ωB97M-V/C-PCM//B3LYP-D4 predicts that the oxidation of the Ge-Ge bond in the Ge(OH)3-GeH3 cluster (a model for germanium) by H2O2 in the presence of HCl in aqueous medium (3 further explicit waters, etchant at 1 mol/L, its parts already together, multistep oxidation) (remark: this method missed its lab check; a lower path may exist; ωB97M-V's barriers for Ge and SiGe are far above those from measured etch rates) has a free energy of activation ΔG_act (25 °C, max. rise from reactants or any prior minimum) of 102.5 kJ/mol and a log10 k (Eyring, per bond, k in s⁻¹, 25 °C, 1 M preassociated etchant) of -5.2.
ωB97M-V/C-PCM//B3LYP-D4 gives the attack of water that breaks the Si–Si bond of the SiGe cluster model Si(OH)3-Si(GeH3)3 in the aqueous phase (3 further explicit waters, in pure water, an alternative to the lowest path found, associative path) (remark: this method missed its lab check) a free energy of activation ΔG_act (25 °C, max. rise from reactants or any prior minimum) of 89.6 kJ/mol.